r2SCAN+rVV10 run on Pca2_1 Hf₀.₅Zr₀.₅O₂ (001) slab in vacuum (4 cation layers), polar axis c, Hf and Zr in alternate planes, in-plane lattice relaxed, with areas as cut, bare, faces named by its polarization as cut (remark: not checked against measurements; the film left that phase as it relaxed, and what it became depends on the search) finished: lower principal in-plane strain from the bulk's lattice (positive if tensile) = -8.29 %, higher principal in-plane strain from the bulk's lattice (positive if tensile) = 7.05 %, energy gained by relaxing the in-plane lattice = 235.8 meV per cation
r2SCAN+rVV10 run on Pca2_1 HfO₂ (010) slab in vacuum (8 cation layers), polar axis c, in-plane lattice relaxed, with areas as cut, bare (remark: not checked against measurements) finished: lower principal in-plane strain from the bulk's lattice (positive if tensile) = -0.51 %, higher principal in-plane strain from the bulk's lattice (positive if tensile) = 0.76 %, energy gained by relaxing the in-plane lattice = 2.4 meV per cation